First-principles data

Calculations on CF2(ads) on freestanding ML-WS2 (coverage 0.72 per nm², intact) with r²SCAN+rVV10 yield a shortest nonbonded C···S distance between adsorbate C and surface S of 3.04 Å and a largest change in C–F bond distance upon adsorption of 0.002 Å.
With r²SCAN+rVV10, we obtain for C2H4 on free-standing monolayer MoS2 with 1/16 of the top-layer S atoms removed (coverage 0.72 per nm², intact) a shortest nonbonded C···S distance between adsorbate C and surface S of 3.43 Å, a largest C-C bond length change upon adsorption of 0.001 Å and a largest change in C–H bond distance upon adsorption of 0.001 Å.